DFT results

Q: What does r2SCAN+U give for PbCuF4 in I4/mcm?
A: The number of electrons in occupied 6s states per Pb atom is 1.9, the occupied Pb 6s band center relative to the valence band maximum is -4.44 eV, the number of electrons in occupied 6p states per Pb atom is 0.6, the occupied Pb 6p band center relative to the valence band maximum is -3.77 eV, the number of electrons in occupied 3d states per Cu atom is 9.1 and the occupied Cu 3d band center relative to the valence band maximum is -3.23 eV.

Q: What does r²SCAN give for Cu6Au5Ge in Immm?
A: The number of electrons in occupied 3d states per Cu atom is 9.8, the occupied Cu 3d band center relative to the Fermi level is -2.83 eV, the number of electrons in occupied 5d states per Au atom is 9.8, the occupied Au 5d band center relative to the Fermi level is -4.78 eV, the number of electrons in occupied 4s states per Ge atom is 1.6 and the occupied Ge 4s band center relative to the Fermi level is -8.95 eV.

Task: estimate the r2SCAN+rVV10 result for Ba8As5At in I-4.
Answer: number of electrons in occupied 5p states per Ba atom 6.0, occupied Ba 5p band center relative to the valence band maximum -13.23 eV, number of electrons in occupied 4s states per As atom 1.8, occupied As 4s band center relative to the valence band maximum -8.75 eV, number of electrons in occupied 4p states per As atom 5.0 and occupied As 4p band center relative to the valence band maximum -0.80 eV

Q: What does r2SCAN+U give for TlCuPdF5 in Imma?
A: The number of electrons in occupied 4d states per Pd atom is 8.4, the occupied Pd 4d band center relative to the valence band maximum is -2.32 eV, the number of electrons in occupied 2p states per F atom is 5.6 and the occupied F 2p band center relative to the valence band maximum is -5.19 eV.

Task: estimate the r²SCAN result for Tutton salt K2Mg(SeO4)2·6H2O.
Answer: number of electrons in occupied 3p states per K atom 6.0, occupied K 3p band center relative to the valence band maximum -10.65 eV, number of electrons in occupied 1s states per H atom 0.4, occupied H 1s band center relative to the valence band maximum -6.26 eV, number of electrons in occupied 4p states per Se atom 1.4 and occupied Se 4p band center relative to the valence band maximum -4.63 eV

Task: estimate the r²SCAN result for NiZn2Al in P6_3/mmc.
Answer: number of electrons in occupied 3d states per Ni atom 9.0, occupied Ni 3d band center relative to the Fermi level -2.20 eV, number of electrons in occupied 3d states per Zn atom 10, occupied Zn 3d band center relative to the Fermi level -7.58 eV, number of electrons in occupied 3p states per Al atom 2.9 and occupied Al 3p band center relative to the Fermi level -3.91 eV

Q: What does r²SCAN give for La3Cu2S6 in I4/mmm?
A: The number of electrons in occupied 5d states per La atom is 1.7, the number of electrons in occupied 4f states per La atom is 0.2, the occupied La 4f band center relative to the Fermi level is -2.48 eV, the number of electrons in occupied 3d states per Cu atom is 9.6, the occupied Cu 3d band center relative to the Fermi level is -2.98 eV and the number of electrons in occupied 3p states per S atom is 4.7.

Q: What does r²SCAN give for SmPd2Ga2 in I4/mmm?
A: The number of electrons in occupied 5d states per Sm atom is 2.0, the occupied Sm 5d band center relative to the Fermi level is -2.36 eV, the number of electrons in occupied 4d states per Pd atom is 9.2, the occupied Pd 4d band center relative to the Fermi level is -3.46 eV, the number of electrons in occupied 4s states per Ga atom is 1.1 and the occupied Ga 4s band center relative to the Fermi level is -6.96 eV.

Task: estimate the r2SCAN+rVV10 result for Ca(OH)I·4H2O in P-1.
Answer: number of electrons in occupied 2p states per O atom 5.1, occupied O 2p band center relative to the valence band maximum -5.18 eV, number of electrons in occupied 1s states per H atom 0.4, occupied H 1s band center relative to the valence band maximum -8.06 eV, number of electrons in occupied 5p states per I atom 5.6 and occupied I 5p band center relative to the valence band maximum -1.11 eV

Q: What does r²SCAN give for NaAmBO3 in C2/m?
A: The number of electrons in occupied 2p states per O atom is 4.9 and the occupied O 2p band center relative to the Fermi level is -6.50 eV.

Task: estimate the r²SCAN result for TiV6Mo2 in C2/m.
Answer: number of electrons in occupied 3d states per Ti atom 2.9, occupied Ti 3d band center relative to the Fermi level -1.48 eV, number of electrons in occupied 3d states per V atom 3.9, occupied V 3d band center relative to the Fermi level -1.44 eV, number of electrons in occupied 4d states per Mo atom 5.5 and occupied Mo 4d band center relative to the Fermi level -2.15 eV

Q: What does r²SCAN give for CaY2Pt9 in R-3m?
A: The number of electrons in occupied 4d states per Y atom is 2.0, the occupied Y 4d band center relative to the Fermi level is -3.40 eV, the number of electrons in occupied 5d states per Pt atom is 9.0 and the occupied Pt 5d band center relative to the Fermi level is -3.50 eV.

Task: estimate the r²SCAN result for SmAsO4 in I41/amd.
Answer: number of electrons in occupied 2p states per O atom 4.9 and occupied O 2p band center relative to the valence band maximum -1.88 eV

Q: What does r²SCAN give for TbTiSi in P4/nmm?
A: The number of electrons in occupied 5d states per Tb atom is 2.2, the occupied Tb 5d band center relative to the Fermi level is -1.73 eV, the number of electrons in occupied 3d states per Ti atom is 2.9, the occupied Ti 3d band center relative to the Fermi level is -1.32 eV, the number of electrons in occupied 3p states per Si atom is 3.2 and the occupied Si 3p band center relative to the Fermi level is -2.26 eV.

Task: estimate the r²SCAN result for Ti2Ni in Fd-3m.
Answer: number of electrons in occupied 3d states per Ti atom 2.9, occupied Ti 3d band center relative to the Fermi level -1.75 eV, number of electrons in occupied 3d states per Ni atom 8.8 and occupied Ni 3d band center relative to the Fermi level -2.65 eV

Q: What does r2SCAN+rVV10 give for Tl2AlCr2Te6 in C2/m?
A: The number of electrons in occupied 5s states per Te atom is 1.7, the occupied Te 5s band center relative to the Fermi level is -10.96 eV, the number of electrons in occupied 5p states per Te atom is 4.4 and the occupied Te 5p band center relative to the Fermi level is -2.42 eV.